Calculated properties

Formula & Case & Theory & Remark & Result \\
\hline
gaseous tris(dimethylamido)aluminium (Al(NMe2)3) & C atom (bonded to 3 H and N; one of 6 alike), isolated molecule & PBEsol ΔSCF on r2SCAN+rVV10 geometries & its lab check passed, but lacked some of these elements & C 1s BE (vs. E_vac, one-point calibration to experiment) 291.03 eV; ΔBE(C 1s) vs. gas-phase CH4 (reference C bonded to 4 H) 0.19 eV \\
4H-SiC & titanium interstitial (Ti_i), 4H polytype, charge +1, spin 3/2, about C3v symmetry, nucleus: Si with 4 C at 1.79 to 1.98 Å and 1 Ti at 2.22 Å, 2.22 Å from the atom with the most spin, mean of 3 alike & PBEsol on HSE06 geometries & the isotropic part lacks core polarization & ²⁹Si isotropic hyperfine coupling constant -9.09 MHz; axial spin-dipolar term b of the ²⁹Si A-tensor (A∥ = a_iso + 2b) -1.87 MHz \\
Cl-loss channel forming TaO⁻ in DEA to gaseous TaOCl & - & r2SCAN-D4//ωB97X-D3(BJ) & not checked against measurements; a ground state's spin is unsure; lacks the spin-orbit correction & thermochemical threshold E_th(0 K) 3.76 eV \\
alpha-Al2O3 & silicon–hydrogen complex (Si_Al–H_i), charge 0, C1 symmetry, local vibrational mode: the highest of 3, mainly a stretch of Si-H & PBEsol at r2SCAN's lattice & the structure may be metastable in r2SCAN & harmonic vibrational frequency 2542 1/cm \\
amorphous SiO2 surface model (OH coverage = 4.1 nm⁻²) & band of the antisymmetric Hf-Cl stretch of Cl bonded to Hf (one mode per cell) at the reacting site before the step O-H* + O-HfCl3* → (O)2HfCl2* + HCl (earlier: HfCl4 binds at O-H and loses Cl as HCl), lateral cell size 1.5 nm² & rev-vdW-DF2 & such values missed their lab check in r2SCAN+rVV10; one small patch, and a learned potential made the glass; less sure, as it couples to atoms that were held & harmonic frequency 322 1/cm \\
Si–C bond-breaking reaction of Si(OH)F2-CH2SiH3 (a cluster modeling SiC or SiCO) with OH⁻ in water & with 3 extra explicit water molecules and 1 M etchant, via an associative route & B3LYP-D4/C-PCM & this method missed its lab check & Gibbs free energy rise ΔG (25 °C, between the two barrier-defining points of ωB97M-V) 135.2 kJ mol⁻¹ \\
HfO2 (amorphous, bare surface) & reaction SiMe3(NMe2) → SiMe3* + NMe2* (SiMe3(NMe2) = (dimethylamino)trimethylsilane), A = 1.19 nm², P = 10 Pa & transition-state theory on optB88-vdW//r2SCAN+rVV10 & r2SCAN+rVV10 missed its lab check on sticking probabilities; a lower path may exist; one patch of a glass that a learned potential made & log10 of the net rate per site in s⁻¹ at 150 °C, ignoring competing reactions 0.9; log10 of the net rate per site in s⁻¹ at 250 °C, ignoring competing reactions 2.8; log10 of the net rate per site in s⁻¹ at 350 °C, ignoring competing reactions 2.6; log10 of the net rate per site in s⁻¹ at 450 °C, ignoring competing reactions 1.7 \\
clean (0001) surface of ruthenium & surface Ru atom (bonded to 9 Ru, and to Cl of the adsorbate; level with the adsorbate-free surface's top heavy atom; one of 6 alike) beside reacted Cl2 (split into 2 × Cl (on Ru)), adsorption density 0.99 nm⁻² & r2SCAN on r2SCAN+rVV10 geometries & other products may be lower & ground-state Bader charge of Ru 0.08 e; net Bader charge of the core-ionized ruthenium atom, core-hole charge included -0.20 e; difference between the highest and lowest initial-state Ru 3d5/2 shifts of like atoms 0.11 eV \\